Computed values

ZrTaW2Si2 (#42) / r2SCAN (remark: without LO-TO splitting) / ω_max(Γ) 464 cm^-1
Cu3Y3SeS5 (#157) / PET-OMat-S (machine-learned potential) (remark: without LO-TO splitting) / ω_max(Γ) 324 cm^-1
BeCu2BrCl3 (#8), -0.8% biaxial strain in the (010) plane / HSE06 (remark: without LO-TO splitting) / ω_max(Γ) 547 cm^-1
Ag2HgSiOTe3 (Cm) / PBEsol (remark: without LO-TO splitting) / ω_max(Γ) 945 cm^-1
CaAuO2 (#12) / r2SCAN (remark: without LO-TO splitting) / ω_max(Γ) 588 cm^-1
KNaMg2Si4O10F2 (#12), -4.5% uniaxial strain along [100] / PBEsol (remark: without LO-TO splitting) / ω_max(Γ) 1128 cm^-1
ZrPd2Mg (#225) / r2SCAN (remark: without LO-TO splitting) / ω_max(Γ) 261 cm^-1
Sc2Se2Te (Immm) / GAM (remark: without LO-TO splitting) / ω_max(Γ) 227 cm^-1
SnGe4Pb7 (#156) / PET-OMat-S (machine-learned potential) (remark: without LO-TO splitting) / ω_max(Γ) 176 cm^-1
Nb4Pt (#12) / r2SCAN (remark: without LO-TO splitting) / ω_max(Γ) 232 cm^-1
Al3SbSe2 (#71), at 0.5 GPa / r2SCAN (remark: without LO-TO splitting) / ω_max(Γ) 283 cm^-1
Mg2ZnCdTe4 (#82) / r2SCAN (remark: without LO-TO splitting) / ω_max(Γ) 261 cm^-1